When Mg6GaGe2 [Immm] is calculated with r²SCAN, the ε_1 at 633 nm is 16 and the ε_2 at 633 nm is 2.3. When AgNi2S3 [P-3m1] is calculated with r²SCAN, the ε_1 at 633 nm is 5.4 and the ε_2 at 633 nm is 22. We ran r²SCAN on La2Au4ZnAl3 [P-4m2] and found that its ε_1 at 633 nm is -4.4 and its ε_2 at 633 nm is 13. We ran r²SCAN on Ba2Ga3Al4Si [P-4m2] and found that its ε_1 at 633 nm is 6.3 and its ε_2 at 633 nm is 29. When Zr4AuGaC2 [P-6m2] is calculated with r²SCAN, the ε_1 at 633 nm is 1.7 and the ε_2 at 633 nm is 15. We ran r²SCAN on La8CoNiIr2 [Cmmm] and found that its ε_1 at 633 nm is -6.4 and its ε_2 at 633 nm is 17. When LaGa2Ge [P4/mmm] is calculated with r²SCAN, the ε_1 at 633 nm is -17 and the ε_2 at 633 nm is 28. When mercury(II) selenide (HgSe) [P6_3/m] is calculated with r2SCAN+rVV10, the ε_1 at 633 nm is 8.0 and the ε_2 at 633 nm is 3.4. When Y4CuAl12 [Im-3m] is calculated with r²SCAN, the ε_1 at 633 nm is -2.3 and the ε_2 at 633 nm is 30. We ran r²SCAN on Mg3CuGa12 [P4/mmm] and found that its ε_1 at 633 nm is -45 and its ε_2 at 633 nm is 19. When La6CoNiAg2 [R-3] is calculated with r²SCAN, the ε_1 at 633 nm is -6.2 and the ε_2 at 633 nm is 15. We ran r²SCAN on Ta4CuSi [I422] and found that its ε_1 at 633 nm is 5.1 and its ε_2 at 633 nm is 19. When Y3Rh4Sn4 [Immm] is calculated with r²SCAN, the ε_1 at 633 nm is -1.3 and the ε_2 at 633 nm is 14. We ran r²SCAN on Mg4Ta3NbN8 [R-3m] and found that its ε_1 at 633 nm is 0.48 and its ε_2 at 633 nm is 0.72. When Sc2MoAl3 [R-3m] is calculated with r²SCAN, the ε_1 at 633 nm is 1.8 and the ε_2 at 633 nm is 18. When Y2Zn6Al [C2/m] is calculated with r²SCAN, the ε_1 at 633 nm is -4.5 and the ε_2 at 633 nm is 19.